Simulation summary

r²SCAN gives Ti₄CoN₂ (Cmcm) an electronic density of states at the Fermi level N(EF) of 0.42 per eV per atom.
r²SCAN predicts that Ba2Au3Sn (Pmm2) has an abs. cross section per particle volume (small sphere in water, 400–700 nm) of 25 μm²/μm³ and an abs. cross section per particle volume (small sphere in water, 700–1350 nm) of 10 μm²/μm³.
r²SCAN gives RaC₂O₄·H₂O (C2/m) a m*h,b of 1.5 mₑ, a m* of holes at 10° from the c-axis of 6.3 mₑ and a hole effective mass at 10° from the a* axis of 45 mₑ.
r²SCAN gives the 99Ru Mössbauer spectrum of Y2MgRu2 (Immm) a Ru IS vs. Ru metal of 0.14 mm/s, a Ru quadrupole coupling constant of 0.20 mm/s, a principal component of the electric field gradient at the ruthenium site of 2.52 ×10²¹ V/m² and an EFG asymmetry (Ru) of 0.52.
r²SCAN gives YScPd2 (P4/mmm) a ΔEf of -0.89 eV atom⁻¹.
r2SCAN+rVV10 predicts that AgIn₃Bi (P2₁/m) has an average Bader charge of Ag of -0.40 e, an average Bader charge of In of 0.15 e and an average Bader charge of Bi of -0.05 e.
r²SCAN gives Sc₂TiRh₃ (Cmmm) a ρλ figure of merit along the worst transport axis of 13.0 ×10⁻¹⁶ Ω m².
r2SCAN+U gives NiRh2O4 (I41md) a magnetization M of 0.00 μB per atom.
r²SCAN gives AgNiTe (P4/nmm) a L* of 69, an a* value of -5, a b* (CIELAB color) of -8 and a colour coordinate C* (CIELAB) of 9.
r²SCAN gives FeNiZn₂ (P4/mmm) an interband imaginary permittivity ε″ at 3 eV of 11 and an interband imaginary permittivity ε″ at 5 eV of 9.2.
r²SCAN predicts that Ti₈Nb₂CrSb₅ (I422) has a maximum spin moment within an atomic sphere of 2.62 μB.
r²SCAN gives Ba₃In₂O₄S₂ (I4/mmm) a single-crystal elastic constant C11 of 133 GPa, a single-crystal elastic constant C12 of 98.7 GPa, a single-crystal elastic constant C13 of 31.9 GPa, a single-crystal elastic constant C33 of 104 GPa, a single-crystal elastic constant C44 of 27.1 GPa and a single-crystal elastic constant C66 of 84.4 GPa.
r2SCAN+U+rVV10 gives Rb2NaCrBr6 (Fm-3m) an electron density-of-states effective mass of 1.4 mₑ, a conduction band effective density of states Nc at 300 K of 4.1e+19 cm⁻³, a spacing of the two lowest conduction bands in the spin channel of the CBM of 0.24 eV, a hole mass of 1.6 mₑ, a m*_DOS,h of 5.9 mₑ and a VB effective density of states at 300 K of 3.6e+20 cm⁻³.
r2SCAN+rVV10 predicts that C₂H₅N₉Te (P2₁/c) has a 5s orbital population per Te atom (occupied states) of 1.7, a Te 5s-band center vs. VBM (occupied states) of -10.45 eV, a 5p orbital population per Te atom (occupied states) of 2.5 and a Te 5p-band center vs. VBM (occupied states) of -4.75 eV.
r2SCAN+U gives LaCoF₅ (C2/c) an electron density-of-states effective mass of 23 mₑ, a conduction band effective density of states Nc at 300 K of 2.9e+21 cm⁻³, a spacing of the two lowest conduction bands in the spin channel of the CBM of 0.81 eV, a m*_DOS,h of 25 mₑ, a VB effective density of states at 300 K of 3.1e+21 cm⁻³ and a ΔE to next VB (same spin) of 0.15 eV.
r²SCAN gives SrMg₂Ga₄ (Immm) a principal component of the electric field gradient at the strontium site of 1.14 ×10²¹ V/m², an EFG asymmetry (Sr) of 0.21, a Sr quadrupolar coupling constant CQ (absolute value) of 8.37 MHz, a frequency of the uppermost Sr NQR line of 1.39 MHz, a principal component of the electric field gradient at the magnesium site of -1.38 ×10²¹ V/m² and an EFG asymmetry (Mg) of 0.57.